Computed values

Within r2SCAN, Ga<sub>2</sub>O<sub>9</sub>Y<sub>4</sub> (space group P2<sub>1</sub>/c) is found to have a ΔE<sub>hull</sub> of 29 meV/atom, an E<sub>coh</sub> of 6.46 eV per atom and a theoretical density of 5.05 g/cm³. Cr<sub>2</sub>Mn<sub>10</sub>Y (space group Cmcm) was studied in r2SCAN, where its average volume per atom equals 16.1 Å³ per atom. Within r2SCAN, Cr<sub>2</sub>CsNdO<sub>8</sub> (space group P2/c) (remark: 4f levels left out) is found to have a ΔE<sub>hull</sub> of 0.0 meV/atom and a theoretical density of 4.19 g/cm³. Within HSE06, Cs3Br2F (space group Cmcm) is found to have a computed direct band gap of 5.06 eV and a computed E<sub>gap</sub> with SO coupling of 4.99 eV. Within r2SCAN, Be<sub>2</sub>GeO<sub>7</sub>Sm<sub>2</sub> (space group P-42<sub>1</sub>m) is found to have an electron DOS effective mass of 0.52 m_e, an effective density of states in the conduction band at room temperature of 9.5e+18 per cm³, an E<sub>CB2</sub> − E<sub>CB1</sub> of 0.65 eV, a m<sub>h</sub> of 15 m_e, a DOS effective mass m*<sub>DOS</sub> (holes) of 19 m_e and an effective density of states at the valence band edge at room temperature of 2.1e+21 per cm³. CuRuY<sub>2</sub> (space group P4/mmm) was studied in r2SCAN, where its B<sub>0</sub> equals 90 GPa. Within r2SCAN, C<sub>3</sub>Si<sub>3</sub>V<sub>4</sub>Zr<sub>2</sub> (space group C2/c) is found to have a d<sub>NN</sub>(V–C) of 2.00 Å, a d<sub>NN</sub>(Zr–C) of 2.29 Å and a shortest Si–Si distance of 2.60 Å. C<sub>4</sub>Hf<sub>3</sub>Ta (space group Cmmm) was studied in r2SCAN, where its absorptive part of the interband relative permittivity at 3 eV equals 11 and its absorptive part of the interband relative permittivity at 5 eV equals 10. Within r2SCAN, Ca<sub>2</sub>Ni<sub>3</sub>Rh (space group R-3m) is found to have an average volume per atom of 15.6 Å³ per atom. Within r2SCAN, Hf3NbV8 (space group R3m) is found to have a number of 5d electrons per hafnium atom in filled states of 3.1, a mean energy of the filled hafnium 5d states measured from the Fermi level of -1.29 eV, a number of 4d electrons per niobium atom in filled states of 4.3, a mean energy of the filled niobium 4d states measured from the Fermi level of -1.32 eV, a number of 3d electrons per vanadium atom in filled states of 4.0 and a mean energy of the filled vanadium 3d states measured from the Fermi level of -1.13 eV. Within r2SCAN+rVV10, As<sub>3</sub>Cs<sub>6</sub>In (space group P2<sub>1</sub>/m) is found to have an energy spacing of the two uppermost valence bands of 0.00 eV. SV<sub>2</sub> (space group P4/nmm) was studied in r2SCAN+rVV10, where its logarithmic volume derivative of the magnetic moment equals 5.15 and its B equals 58.2 GPa. Cl<sub>4</sub>MnSn (space group Pmn2<sub>1</sub>) was studied in r2SCAN+U+rVV10, where its average volume per atom equals 26.2 Å³ per atom. PdPtScSn (space group F-43m) was studied in r2SCAN, where its D(E<sub>F</sub>) with spin-orbit interaction equals 0.42 per eV per atom. Within r2SCAN, Cu<sub>4</sub>P<sub>3</sub>Se<sub>4</sub> (space group P-1) is found to have a m<sub>e</sub>* at 46° from the (100) plane normal of 0.30 m_e, an electron effective mass m* along a direction tilted 35° from the reciprocal axis b* of 0.54 m_e and an effective electron mass at 17° to the c direction of 3.8 m_e. HfSb<sub>2</sub>Sr (space group R-3m) was studied in HSE06, where its computed E<sub>gap</sub> equals 0.00 eV.